Calculated properties

According to SCAN+rVV10, RuCoIr₈ (space group P4/m) has a mean density of states in a window of roughly ±0.4 eV centred on EF of 0.885 states/eV per atom and an Ir₄Co–Ir₄Ru mixing energy (I4/m endmembers as reference) of 29.67 meV atom⁻¹.
At the DFT (PBEsol) level, SrHOBr (space group P6₃mc) (remark: without LO-TO splitting) shows a maximum zone-center phonon frequency (no LO-TO splitting) of 3597 cm⁻¹.
According to hybrid DFT (HSE06), CuBa₂O₂F₂ (space group I4/mmm) (+1.8% shear strain between [110] and [001]) (remark: without LO-TO splitting) has a maximum zone-center phonon frequency (no LO-TO splitting) of 519 cm⁻¹.
At the SevenNet-l3i5 (machine-learned potential) level, InZnNO (space group Pmc2₁) shows an E_f of -0.7 eV/atom.
According to SevenNet-l3i5+D3(BJ) (machine-learned potential), KAuO2 (space group C2/m) (remark: without LO-TO splitting) has a maximum zone-center phonon frequency (no LO-TO splitting) of 539 cm⁻¹.
According to TPSS, FeAlSr₂O₆ (space group Fm-3m) (remark: not the ground state) has a mean density of states in a window of roughly ±0.4 eV centred on EF of 0.241 states/eV per atom, a spin polarization P close to the Fermi level of -70.69 % and a maximum local spin moment of 2.190 μ_B.
According to WC, Zn₄CdS₂Te₃ (space group R3m) (+0.8% biaxial strain in the (10-10) plane) has a theoretical smallest direct gap of 0.410 eV.
According to DFT (r2SCAN), Si₅C₂Ge₃ (space group R3m) (at 6 GPa) has a mean density of states in a window of roughly ±0.2 eV centred on EF of 0.124 states/eV per atom.
At the r2SCAN+SOC level, Ga₅N₂PAs₂ (space group Cm) shows a direction-averaged hole mass mh (harmonic mean) of 0.127 mₑ.
According to DFT (r2SCAN), TlKSeS (space group Ima2) (+1.5% uniaxial strain along [010]) has a cell parameter a of 7.019 Å, a lattice constant b of 8.120 Å, a c lattice constant of 7.956 Å, a crystallographic density Dx of 5.193 g/cm^3, an average distance from each atom to its closest neighbor of 2.816 Å and a shortest Tl–neighbor distance in the first coordination shell of 2.584 Å.
According to DFT (PBEsol), Pd₃NbMg₂ (space group P4/mmm) (+2% biaxial strain in the (100) plane) (remark: doubtful) has a strain energy of 9.318 meV atom⁻¹.
At the DFT (PBEsol) level, strontium orthovanadate (space group R-3m) (-1.5% biaxial strain in the (10-10) plane) shows a softest optical mode frequency at q = 0 (negative if unstable) of -78.56 cm⁻¹, a direction-averaged optical dielectric constant of 3.941 and a long-wavelength index of refraction (isotropic average) of 1.985.
At the optB88-vdW level, Bi₂AlGa (space group I-42d) shows a theoretical band gap Eg of 0.0 eV.
According to M06-SX, Ba₂AgBr₅ (space group C2/c) (on the lattice of AgPb2Br5) has a theoretical band gap Eg of 4.0 eV.
According to HISS, Zn₂AuAgZr₂ (space group P-6m2) (at 5 GPa) has a mean density of states in a window of roughly ±0.2 eV centred on EF of 0.498 states/eV per atom.
At the SevenNet-0 (machine-learned potential) level, In₂YRbCl₆ (space group R3) shows a K0 of 17 GPa.